We ran PBE+D3(BJ) on Sn2Re2S7Se (space group P3m1) and found that its density is 6.337 g/cm³, its mean distance to the nearest neighbour is 2.503 Å, its lattice constant a is 3.433 Å, its lattice constant c is 23.45 Å and its mean distance from the Sn site to its 6 nearest neighbours is 2.570 Å.